formula  case  method  remark  Ga 2p BE shift vs. mean Ga BE of the defect-free film [eV]
amorphous InGaZnO₄ generated with a cooling rate of 3 K/ps  Ga atom (neighbours O at 1.81, 1.82 and 1.86 Å; H at 1.61 Å; nearest metal Zn at 2.98 Å; 1.61 Å from the defect) at an O vacancy holding one H (charge +1; as H on metal; the missing O was bonded to 2 Ga and 1 Zn; nearest metals Ga at 1.7 Å, Zn at 1.8 Å, Ga at 2.1 Å, Zn at 3.6 Å and In at 3.6 Å)  HSE06 ΔSCF on r2SCAN geometries  not checked against measurements; a learned potential made the glass; includes a lasting rearrangement of the glass; without the cell's charged background, about 0.2 eV higher per unit of positive charge  -0.06